DFT results

PBEsol predicts that Nb on the Sn site (Nb_Sn) in trigonal Ba₃MnSn₂O₉ in P3̄m1 (1 out of 4) has a unit cell dimension a of 5.720 Å, a c-axis lattice parameter of 7.018 Å, a mean dopant-site bond length (CN = 6) of 1.993 Å and a ΔV_atom/V_atom of 0.769 %.

HSE06 gives Co substituting for Cu (12-fold site) in Cu7Al6 in R-3m (1 in 28) (remark: doubtful: it includes the strain energy of another functional's geometry) a ΔE_sub of 0.3 eV.

optB88-vdW gives monoclinic Ag₈In₃ in C2/m a density of electronic states g(E) within roughly 0.4 eV on either side of the Fermi level of 0.278 states/eV per atom.

PBEsol+DMFT gives a nanosheet of monoclinic ordered Hf₀.₅Ti₀.₅VSe₄ in C2/m (N = 2 layers) a highest long-lived on-site d-electron moment in the paramagnetic (PM) phase of 1.018 μB, a maximum equal-time d-shell moment of 2.003 μB and a m*/m_band of 1.851.

HSE06+D3 gives a nanosheet of rhombohedral La₂SeF₂Cl₂ in R3̄m (N = 2 layers) a CBM depth below vacuum of 3.6 eV.

HSE06 gives a neutral missing Si atom (v_Si) (site 1 of 4) in monoclinic ordered Sr₁.₂₅Ca₀.₇₅Si in Pm (relative to the pure elements, supercell of 24 atoms) (remark: doubtful: it includes the strain energy of another functional's geometry) a defect formation enthalpy ΔHf of 2.7 eV.

r²SCAN+rVV10 predicts that a neutral Co-on-As antisite in CoBiAsO5 in P-1 (32-atom cell, from the pure elements) has a defect formation enthalpy ΔHf of 2.4 eV.

PBEsol gives monoclinic ordered Sn₀.₁₂₅Ge₀.₈₇₅ in C2/m a density of electronic states g(E) within roughly 0.4 eV on either side of the Fermi level of 0.062 states/eV per atom.

PBEsol+SOC gives the orthorhombic K₂VCl₃F(010) surface in Immm (4.9 Å thick) (remark: not the ground state) a net magnetic moment μ of 0.4 μ_B/atom.

PBEsol gives tetragonal Fe₄NiPt₃ in I4/mmm a ΔEf of -0.2 eV per atom.

MACE-MPA-0 (machine-learned potential) predicts that a neutral missing Ni atom (v_Ni) in rhombohedral CaPdNi₂ in R3̄m (relative to the pure elements, supercell of 36 atoms) has a defect formation enthalpy ΔHf of 1.0 eV.

PBEsol predicts that monoclinic ordered In₀.₆Al₀.₄P in C2/m has a minimum atomic pair distance r_min of 2.523 Å.

r²SCAN+D3(BJ) predicts that Ga on the Ti site (Ga_Ti) in trigonal Ba₃HfTi₂O₉ in P3̄m1 (1 out of 6) has a largest on-site spin moment of 0.056 μB.

HSE06 predicts that trigonal Al₂B₂P₃As in P3m1 has a computed direct band gap of 0.995 eV.

PBEsol predicts that Ge substituting for Sb in Cs3SbTe3 in R3m (1 in 4) has a net spin magnetic moment per cell of 1 μB and a largest on-site spin moment of 0.177 μB.

PET-OMat-S (machine-learned potential) gives a neutral missing Ge atom (v_Ge) in tetragonal ordered W₀.₅Mo₀.₅Ge₀.₂₅Si₁.₇₅ in P4mm (relative to the pure elements, supercell of 48 atoms) a defect formation enthalpy ΔHf of 1.5 eV.